Simulation summary

formula & method & remark & result \\
\hline
PdSb2/CdTe(001) & r2SCAN with HSE06 band edges & this method failed its lab check & electron barrier 0.45 eV; hole barrier 0.80 eV \\
Ir(111) coating on ZnWO4(010) & r2SCAN+rVV10 with HSE06 band edges & - & electron barrier 0.92 eV \\
VAu2/AlGaN2(10-10) & r2SCAN with HSE06 band edges & this method failed its lab check & electron barrier 1.63 eV; hole barrier 2.55 eV \\
Tl(0001) coating on diamond-structured C(111) & r2SCAN+rVV10 with HSE06 band edges & - & electron barrier 3.76 eV \\
ScAs/GaP(100) & r2SCAN with HSE06 band edges & this method failed a lab check: a barrier's change between two contacts on one III–V crystal; this method failed a lab check: a barrier's change between two nitrides or other such compounds on Si or Ge & electron barrier 1.07 eV; hole barrier 1.16 eV \\
cubic BAs(110) covered by cubic FeCo(110) & r2SCAN+rVV10 with HSE06 band edges & this method failed a lab check: a barrier's change between two metals on one substrate & electron barrier 1.22 eV; hole barrier 0.53 eV \\
CuAu(101) on Y2SiO5(001) (X2 oxyorthosilicate structure) & r2SCAN+rVV10 with HSE06 band edges & - & electron barrier 3.71 eV \\
tetragonal NaMgAs(101) covered by orthorhombic Pt2Ge3(100) & r2SCAN+rVV10 with HSE06 band edges & this method failed a lab check: a barrier's change between two metals on one substrate & electron barrier 0.81 eV; hole barrier 0.94 eV \\
Tb/BeTe(110) & r2SCAN with HSE06 band edges & this method failed a lab check: a barrier's change between two contacts on one III–V crystal; this method failed a lab check: a barrier's change between two nitrides or other such compounds on Si or Ge; 4f levels left out & electron barrier 0.87 eV; hole barrier 1.54 eV \\
Ti2Cu3 on Si(110) & r2SCAN with HSE06 band edges & this method failed its lab check & electron barrier 0.34 eV; hole barrier 0.77 eV \\
Hf(0001) contact to 1L WSSe (Se side down) & r2SCAN+rVV10 with HSE06 band edges & this method failed a lab check: a barrier's change between two contacts, against spectra & electron barrier 0.686 eV; hole barrier 1.244 eV \\
PdGe/CdZnTe2(001) & r2SCAN with HSE06 band edges & this method failed a lab check: a barrier's change between two contacts on one III–V crystal; this method failed a lab check: a barrier's change between two nitrides or other such compounds on Si or Ge & electron barrier 0.67 eV; hole barrier 0.81 eV \\
Cd(10-10) contact to 1L SnS & r2SCAN+rVV10 with HSE06 band edges & this method failed a lab check: a barrier's change between two contacts, against spectra & electron barrier 0.85 eV; hole barrier 1.287 eV \\
TiPt8/AlGaAs2(001) & r2SCAN with HSE06 band edges & this method failed its lab check & electron barrier 1.02 eV; hole barrier 0.72 eV \\
orthorhombic Ca2Si(001) covered by hexagonal Re(10-10) & r2SCAN+rVV10 with HSE06 band edges & this method failed a lab check: a barrier's change between two metals on one substrate & electron barrier 0.62 eV; hole barrier 0.06 eV \\
rhombohedral InF3(01-12) covered by orthorhombic HfTe5(021) & r2SCAN+rVV10 with HSE06 band edges & this method failed a lab check: a barrier's change between two metals on one substrate & electron barrier 0.37 eV; hole barrier 6.07 eV \\